Within r2SCAN, LiIrZn2 (space group Fm-3m) is found to have a volume of 13.3 Å³ per atom. A neutral N-site vacancy (VN) in wurtzite-derived orthorhombic zinc tin nitride (space group Pna21) was studied in r2SCAN, where its change of the net moment by a vacancy equals 0.00 μB. Within r²SCAN, against HSE06's band edges, a Ti atom occupying a P lattice site (TiP) in Cu2P7 (space group C2/m) is found to have a defect's donor level, below the conduction-band bottom of 1.27 eV, a defect's acceptor level, above the valence-band top of 0.95 eV and a defect's deepest level, from the nearer band edge of 0.34 eV. Within r²SCAN+rVV10, the (100) surface of SrGd2O4 (space group Pnma) is found to have a surface energy of 1.27 J/m². Ag2CdGeTe4 (space group I-4) was studied in r2SCAN, where its energy of the cheapest swap of two unlike atoms equals 0.16 eV. ScTa4C4 (space group I4/m) was studied in r2SCAN, where its formation energy equals -0.79 eV per atom. Within r²SCAN+rVV10, CsHg(NO3)Cl2 (space group P63/mmc) is found to have a density-of-states mass of the electrons of 1.09 mₑ, a density-of-states mass of the holes of 30.09 mₑ, an electrons' least distance to the next band, among the states near their edge of 0.22 eV, an electron mass in the lightest direction of 0.80 mₑ, an electron mass in the heaviest direction of 1.38 mₑ and a distance from the electrons' edge to the other spin's of 0.00 eV. Cu15Ge4 (space group I-43d) was studied in PBEsol, where its shear modulus equals 49 GPa and its Young's modulus equals 133 GPa. Within r2SCAN, CoGa2Al (space group Cmcm) is found to have a shear modulus of 60 GPa and a Young's modulus of 153 GPa. Within HSE06, Na5SbO5 (space group C2/m) is found to have a calculated band gap of 3.51 eV. Within r2SCAN, Hf9Mo4B (space group P63/mmc) is found to have a magnetic moment of 0.00 μB per atom. Within a search for surface states (r²SCAN+rVV10), Ag2HgSiTe4 (space group I-4) (remark: a learned potential puts a cut that couldn't be used 0.07 J/m² lower) is found to have a calculated part of the gap that surface states fill of 0.00 eV, a calculated reach of filled surface states into the gap of 0.00 eV and a calculated reach of empty surface states into the gap of 0.00 eV. Within r²SCAN+rVV10, (H3O)MgZr2(HSO4)(SO4)5·3H2O (space group P1) is found to have a formation energy of -1.70 eV per atom. ScNi2Ga (space group Fm-3m) was studied in r2SCAN, where its formation energy equals -0.56 eV per atom. the (0001) CaRu2O6 surface (space group P-31m) was studied in r2SCAN (remark: may be polar), where its surface energy equals 1.16 J/m². Within r2SCAN, Sr2GeO4 (space group Pna21) is found to have a depth of the self-trapped hole's level of 2.84 eV and a hole self-trapping energy of 1.09 eV. Within r²SCAN+rVV10, calcite-type cadmium(II) carbonate is found to have a density of 5.05 g/cm³, an energy above competing phases of -192 meV/atom and a cohesive energy of 5.06 eV/atom. Experimentally, it has a density of 5.03 g/cm³ (otavite, calculated from X-ray cell). Sc3S2 (space group P63mc) was studied in r²SCAN+rVV10, where its shear modulus equals 49 GPa and its Young's modulus equals 125 GPa. Within r2SCAN, the (121) surface of MnRhGe (space group Ima2) is found to have a surface energy of 1.62 J/m². Within r2SCAN, FeN (space group F-43m) is found to have a shear modulus of 61 GPa and a Young's modulus of 163 GPa. Within r²SCAN+U, the (100) surface of FeTiTaO6 (space group P42nm) (on: anion) is found to have an adsorption energy of H on an anion of -1.16 eV. Within r²SCAN+rVV10, PdSnAs (space group P21/c) is found to have a bulk modulus of 102 GPa. the (001) Hf2Te surface (space group C2/m) was studied in r2SCAN (remark: on (001), next to Hf), where its barrier to splitting adsorbed H2O in r2SCAN equals 0.46 eV, its energy of H2O's fragments side by side in r2SCAN equals -2.37 eV and its transition-state energy for splitting H2O in r2SCAN equals -0.324 eV. An interstitial O atom (O(i)) in Si2Se (space group Cmcm) was studied in the study of a defect (r²SCAN+rVV10, against HSE06's band edges), where its defect's formation energy in mid-gap, under the growth that favours it equals 0.99 eV and its interstitial's formation energy in mid-gap, from its element equals -3.59 eV.